Simulation summary

[vdW-DF2] FrKBr2 (R-3m): me* = 0.35 mₑ
[r2SCAN+D3(BJ)] HfPt3S3Se5 (Pm, No. 6): me* = 0.42 mₑ
[SOGGA] Cs3NaS (Pm-3m, No. 221) (remark: doubtful: the gap is so narrow that the bands may be inverted): me* = 0.27 mₑ
[r2SCAN-L] Na2CdSiSe4 (I-4, No. 82): me* = 0.27 mₑ
[GGA-PBEsol] InGa3AlP5 (Cm, No. 8) (remark: doubtful): me* = 0.37 mₑ
[AK13] K4HgSb2 (R-3m, No. 166) (remark: doubtful): me* = 1.59 mₑ
[HSE06 hybrid DFT] BiSbS2O6F2 (Pm): me* = 0.74 mₑ
[OFR2] IrPSe (P213, No. 198): me* = 0.62 mₑ
[r2SCAN meta-GGA] HfSi3C4 (Amm2): me* = 0.41 mₑ
[HSE06 hybrid DFT] MgCdGe2BiAs3 (P1, No. 1): me* = 0.04 mₑ
[GGA-PBEsol] CaSn2Te3 (Immm, No. 71): me* = 0.12 mₑ
[HLE17] InAlSe3 (R3c, No. 161): me* = 0.07 mₑ
[GGA-PBEsol] Cd4S2SeTe (I-4, No. 82): me* = 0.07 mₑ
[GGA-PBEsol] Ga2GeSe (I-42d, No. 122): me* = 0.02 mₑ
[mBEEF] AgInSiTe4 (I-4) (remark: doubtful): me* = 0.19 mₑ
[MVS] LiTaPtZn (F-43m, No. 216): me* = 2.12 mₑ
[MS1] FrCsBaSrF6 (F-43m, No. 216): me* = 0.46 mₑ
[GGA-PBEsol] Cs3PS3 (R3m): me* = 0.62 mₑ
[GGA-PBEsol] BaZn2O3 (Immm, No. 71): me* = 0.29 mₑ
[HSE06 hybrid DFT] Ba3HfZr2O9 (P-3m1): me* = 0.48 mₑ
[DFT-LDA] Ga5N3O3 (Pmm2): me* = 0.23 mₑ
[TASK] In4PAsSb2 (I-42m, No. 121): me* = 0.03 mₑ
[r2SCAN meta-GGA] AuCuIn2O4 (P-6m2, No. 187): me* = 0.46 mₑ
[HISS] Rb2Zn2OSeS (Cm, No. 8): me* = 0.27 mₑ
[r2SCAN meta-GGA] Na2Sc2S3Te (C2, No. 5) (remark: doubtful: it relaxed to a cell whose proportions differ from the given one's by over 8%): me* = 2.73 mₑ
[SCAN+rVV10] Li2MgHgF6 (R3, No. 146): me* = 0.61 mₑ
[r2SCAN+D4] Rb2Ra2S3 (C2/m, No. 12): me* = 0.43 mₑ
[HLE17] ScGe2SbTe5 (Cm, No. 8): me* = 0.20 mₑ
[MVS] LiBa2CuBi2 (P-6m2, No. 187): me* = 0.33 mₑ
[mTASK] RuTeSe (Pmn21, No. 31): me* = 0.75 mₑ
[MGGAC] Na2CdGeSe4 (I-42m, No. 121): me* = 0.44 mₑ
[rev-vdW-DF2] ZnAs2Te (R3m, No. 160): me* = 0.20 mₑ